Simulation summary

[r2SCAN meta-GGA] Ti segregated at the Σ9 (114)[1-10] symmetric tilt grain boundary in fcc Rh, solute on the Rh site 3.4 Å away from the interface plane, boundary area of 1.23 nm² per solute atom (remark: this method missed its lab check): impurity segregation energy with respect to the substitutional position in bulk Rh (negative = attractive) = -0.10 eV